Within a mean-field microkinetic model on rev-vdW-DF2 (worse than guessing on published processes), thermal ALD of Rh on Rh(111) from Rh(EtCp)(CO)2, then N2O (doses: 10 Pa for 2 s then 100 Pa for 10 s, with 5 s purges) (remark: this model missed its lab check; the model has no sink for the precursor's carbon, so any that stays limits growth; no sign that the precursor is stable; the precursor may go on decomposing, so the real window may end far lower; the film may be impure; by-products leave only because the model's crowding weakens their binding) is found to have a highest temperature of the ALD window, scanned from 50 to 400 °C of 400 °C.